Simulation summary

1. tetragonal Pt<sub>4</sub>BaSi<sub>4</sub> (I4/m, No. 87): PBEsol bulk modulus 137 GPa
2. trigonal Ni<sub>8</sub>CoMn<sub>2</sub>Fe (P-31m, No. 162): MACE-MPA-0 (machine-learned potential) bulk modulus 164 GPa
3. monoclinic Ge<sub>4</sub>SeTe<sub>2</sub>S (Cm, No. 8): PET-MAD-S 1.6 (machine-learned potential) bulk modulus 23 GPa
4. monoclinic Sn<sub>3</sub>AsTe<sub>2</sub> (C2/m, No. 12): PET-OMat-S (machine-learned potential) bulk modulus 44 GPa
5. cubic AgZn (Fd-3m, No. 227): SevenNet-0 (machine-learned potential) bulk modulus 84 GPa
6. C2MnPtV4 (Immm, orthorhombic): MACE-MPA-0 (machine-learned potential) bulk modulus 249 GPa
7. monoclinic Pd<sub>5</sub>Fe<sub>2</sub> (C2/c, No. 15): PBEsol bulk modulus 191 GPa
8. triclinic Au<sub>4</sub>C<sub>6</sub>Se<sub>5</sub>S (P1, No. 1): PET-OMAD-S (machine-learned potential) bulk modulus 25 GPa
9. hexagonal Ni<sub>3</sub>FeCo<sub>4</sub> (P-6m2, No. 187): SevenNet-l3i5 (machine-learned potential) bulk modulus 188 GPa
10. monoclinic Sb<sub>4</sub>As<sub>2</sub>S<sub>3</sub> (C2/m, No. 12): SevenNet-l3i5 (machine-learned potential) (remark: doubtful: it relaxed to a cell whose proportions differ from the given one's by over 8%) bulk modulus 20 GPa
11. orthorhombic Zn<sub>5</sub>Ti<sub>2</sub>Si (Pbam, No. 55): r²SCAN bulk modulus 121 GPa
12. tetragonal PdFe<sub>2</sub>Ti<sub>3</sub> (P4/mmm, No. 123): EAM (force field) bulk modulus 137 GPa
13. cubic Ir<sub>12</sub>VSc<sub>3</sub> (Im-3m, No. 229): PET-OMat-S (machine-learned potential) bulk modulus 232 GPa
14. tetragonal Ni<sub>2</sub>RuW (P4/mmm, No. 123): PBEsol bulk modulus 293 GPa
15. Mg3LaAl8 (P3m1): PBEsol bulk modulus 65 GPa
16. monoclinic Sc<sub>2</sub>LuRb<sub>3</sub>Po<sub>6</sub> (C2/m, No. 12): LC-ωPBE bulk modulus 31 GPa